Simulation summary

The (10-1) face of Bi2Mg10Te7 (C2) was studied in r2SCAN+rVV10, where its surface energy per unit area equals 0.52 J/m2.
Cr2Sn2S5 (Pnma) was studied in HSE06+D3, where its maximum local moment m_max equals 2.82 Bohr magnetons, its magnetisation μ_0M equals 0.00 T and its min(E_non-FM) − E_FM equals -17 meV per magnetic atom.
Within r²SCAN, ThZr3Ni2 (Fmm2) is found to have a ρ of 8.85 g cm⁻³, a formation energy with respect to competing phases of 29 meV per atom, an E_coh per atom of 5.66 eV atom⁻¹ and a D(E_F) of 0.95 per eV per atom.
LuSc2Co4Pd2In3 (Immm) was studied in r²SCAN, where its maximum local moment m_max equals 1.53 Bohr magnetons, its magnetisation μ_0M equals 0.00 T, its modulus of the electron spin polarization P(E_F) equals 0.00 % and its min(E_non-FM) − E_FM equals -79.5 meV per magnetic atom.
Within r²SCAN, La20Mn8AgC12Sb7 (Fm-3m) (remark: the magnetic order is undecided) is found to have a net magnetization of 0.00 μB/atom.
Ti8OsCu2Te (P3m1) was studied in HSE06+D3 (remark: the magnetic order is undecided), where its maximum local moment m_max equals 1.12 Bohr magnetons, its magnetisation μ_0M equals 0.00 T and its min(E_non-FM) − E_FM equals -13 meV per magnetic atom.
Within r²SCAN, ErRu3O9 (P-3m1) (bands: r2scan) is found to have a frontier d-band width W of 2.35 eV, a dominant hopping parameter t for the frontier d bands of 0.486 eV, a dimensionality of the network of ions linked by large transfer integrals of 2 and an energy spread of the frontier d-orbital levels of 0.32 eV.
Within r²SCAN, Cr3S4 (Cmcm) is found to have a ρ of 4.03 g cm⁻³, a formation energy with respect to competing phases of 107 meV per atom, an E_coh per atom of 4.10 eV atom⁻¹ and a D(E_F) of 0.03 per eV per atom. As measured, Cr3S4 (brezinaite, C2/m) has a density of 4.12 g/cm³ (calculated from X-ray cell).